DFT results

Crystal & Symmetry & Method & Result \\
\hline
AlAu2BaMg & No. 119 & DFT (r2SCAN) & Ba 5d contribution to N(E_F) in states per eV per Ba atom 0.59; Au 5d contribution to N(E_F) in states per eV per Au atom 0.080; Al 3p contribution to N(E_F) in states per eV per Al atom 0.87 \\
Sr4Ir3C5 & C2/m & DFT (r2SCAN) & C46 2.6 GPa \\
Cs2KUCl6 & Fm-3m & r2SCAN+U & uranium 5f band centre (filled states only, valence band top at zero) -0.12 eV; Cl 3p orbital occupancy per atom 5.6; chlorine 3p band centre (filled states only, valence band top at zero) -4.21 eV \\
CsRb4K3F8 & R-3m & DFT (r2SCAN) & abs(C_Q) for K 1.24 MHz; highest K NQR frequency 0.622 MHz \\
Li2VPN4 & I-4 & DFT (r2SCAN) & average QTAIM charge of Li 0.89 e; average QTAIM charge of V 2.03 e; average QTAIM charge of P 3.55 e; average QTAIM charge of N -1.84 e \\
MgO8Pt3 & No. 166 & r2SCAN+rVV10 & reflectance at 450 nm 22 %; reflectance at 550 nm 20 %; reflectance at 633 nm 16 %; reflectance at 650 nm 17 % \\
AtFrO8S2 & No. 12 & r2SCAN shifted to the HSE06 gap & refractive index at 589 nm for light polarized almost perpendicular to the bc plane 1.56; refractive index along the b axis at 589 nm 1.81; 589 nm refractive index for polarization 6° off the c-axis 1.83 \\
PbSr2Te3 & No. 71 & r2SCAN+rVV10 shifted to the HSE06 gap & refractive index at 589 nm for light polarized along a 3.14; refractive index along the b axis at 589 nm 4.40; c-axis refractive index at 589 nm 3.07 \\
Ba2Bi4GaLi3 & No. 115 & r2SCAN+rVV10 & volume 28 Å^3/atom \\
F5Mg2O2 & No. 65 & DFT (r2SCAN) & nearest-neighbour O–O distance 1.14 Å; shortest Mg–F bond length 1.94 Å \\
Ga2In3 & No. 127 & DFT (r2SCAN) & C11 57.3 GPa; C12 48.3 GPa; C13 36.7 GPa; C33 55.4 GPa; C44 5.9 GPa; C66 8.4 GPa \\
Cs2TlIBr2 & I4/mmm & r2SCAN shifted to the HSE06 gap + SOC & n(0) 1.89; high-frequency relative permittivity 3.57; n(589 nm) 1.98; static electronic birefringence 0.091; optical birefringence at 589 nm 0.148; Abbe's number 11 \\
C10H12CoNO7P & No. 2 & r2SCAN+rVV10 & C 2p orbital occupancy per atom 2.5; carbon 2p band centre (filled states only, valence band top at zero) -6.76 eV; P 3p orbital occupancy per atom 1.3; phosphorus 3p band centre (filled states only, valence band top at zero) -6.74 eV; O 2p orbital occupancy per atom 4.8; oxygen 2p band centre (filled states only, valence band top at zero) -5.21 eV \\
Mg3Rh2Sn2 & R-3m & DFT (r2SCAN) & g(E_F) 0.32 per eV per atom \\
In3Pd7Pt2 & No. 69 & DFT (r2SCAN) & shortest Pd–Pt bond length 2.79 Å; shortest Pd–In bond length 2.80 Å; nearest-neighbour Pd–Pd distance 2.80 Å \\
Ga4Pd4Zr3 & No. 71 & DFT (r2SCAN) & width of the photon-energy range with hyperbolic dispersion 0.00 eV; mean interband ε″ (800–2500 nm) 42 \\